HfCoCuSn (#216) was studied in r²SCAN, where its bulk modulus K equals 151 GPa. Within r²SCAN, Yb₂WO₆ (#13) is found to have a bulk modulus K of 170 GPa. KNaYF5 (C2/c) was studied in r²SCAN, where its calculated bandgap energy equals 7.13 eV. Within r²SCAN+rVV10, Y₃ScSb₂ (#71) is found to have a magnetization of 0.18 T and a spin polarisation P(EF) of -14 %. Within r²SCAN + spin-orbit coupling, Ra₂PtH₆ (#64) is found to have a VB spin splitting of 0.00 meV, a valence-band linear Rashba/Dresselhaus spin-splitting coefficient of 0.00 eV Å, a spin-splitting energy ΔE (CB) of 0.00 meV and a conduction-band spin-splitting coefficient α of 0.00 eV Å. Within r²SCAN, CePtGa (#62) is found to have a net magnetic moment μ of 0.35 μB/atom. Within r²SCAN, Ca₃Ir₃Ge₈ (#12) is found to have an intraband plasma frequency of 2.55 eV, a √⟨v_F²⟩ of 4.02 ×10⁵ m/s, a ρ0λ product of 32.4 ×10⁻¹⁶ Ω m², a minimum unscreened plasma frequency of 2.22 eV, a largest principal plasma frequency of 2.89 eV and a figure of merit ρλ along the optimal transport axis of 25.8 ×10⁻¹⁶ Ω m². Sr2SnSe3 (P-3m1) was studied in r²SCAN+rVV10, where its hole effective mass in the ab plane equals 1.2 m_0 and its mh* (∥ c) equals 0.54 m_0.